Simulation summary

Ti2VMoN2 (Imm2), -2% uniaxial strain along [001] / MACE-MPA-0 (machine-learned potential) / atomic volume 11.8 Å^3/atom